First-principles data

Task: estimate the vdW-DF2 result for MgCd2SSe2 (Imm2).
Answer: Hill-averaged shear modulus GH 14.58 GPa, isotropic Young's modulus in the Voigt–Reuss–Hill (VRH) scheme 39.72 GPa, Poisson's ratio from the Hill-averaged bulk and shear moduli 0.362, longitudinal sound speed in the polycrystalline material 4.001 km s⁻¹ and transverse elastic wave velocity in the polycrystal 1.863 km s⁻¹

Q: What does PET-OMat-S (machine-learned potential) give for orthorhombic ReWNb2S8 (Pmm2) (Pmm2-type order, 57% pairs of dissimilar atoms) (remark: doubtful: it includes the strain energy of another functional's geometry)?
A: The E − E(Pmm2 order, 0% unlike pairs) is -101.0 meV/atom.

Task: estimate the PBEsol result for Ag2PdO2 (Immm) (+2% biaxial strain in the (010) plane).
Answer: lowest zone-centre optic mode frequency (negative when imaginary) 35.43 cm^-1

Q: What does LDA give for V2S3Se (P3m1) (on the lattice of Cr2S3Se)?
A: The density of states within about 0.2 eV of the Fermi energy is 0.975 states/eV per atom and the maximum site-projected spin moment is 0.000 Bohr magnetons.

Task: estimate the TM result for tetragonal Sn4AgPd3Ca2 (P-4m2) (remark: doubtful: it includes the strain energy of another functional's geometry).
Answer: ΔEf -0.58 eV per atom

Q: What does SevenNet-0 (machine-learned potential) give for 1T-tantalum disulfide (remark: doubtful: it includes the strain energy of another functional's geometry)?
A: The ΔEf is -1.03 eV per atom.
As measured, TaS2 (phase not stated) has a formation enthalpy of -354 kJ/mol, or -1.223 eV/atom (298.15 K).

Q: What does r2SCAN give for rhombohedral CuYO3 (R-3c) (biaxially strained by +0.8% in the (0001) plane)?
A: The cell volume per atom is 10.7 Å³ per atom.

Q: What does revTPSS give for trigonal SnFe2 (P-3m1)?
A: The density of states within about 0.2 eV of the Fermi energy is 0.598 states/eV per atom, the mean magnitude of the group velocity on the Fermi surface is 4.891 10⁵ m/s, the degree of spin polarisation around EF is -43.48 % and the maximum site-projected spin moment is 2.481 Bohr magnetons.

Task: estimate the PBEsol0 result for monoclinic P2TeSeS (C2/m).
Answer: computed lowest direct bandgap 1.576 eV

Q: What does HSE06 give for wurtzite gallium arsenide (P6_3mc) (biaxially strained by -3% in the (11-20) plane)?
A: The lattice strain Δd/d0 of the (11-20) planes is 1.958 %.

Q: What does WC give for Fe-langasite Fe3Sr3Si2SbO14 (up-up-down spin configuration)?
A: The computed band gap is 1.00 eV.

Task: estimate the r2SCAN result for rhombohedral Zn2Cd3Te5 (R3m).
Answer: lattice parameter a 4.502 Å, lattice parameter c 55.58 Å, mass per unit volume 5.647 g cm⁻³ and average nearest-neighbour interatomic distance 2.734 Å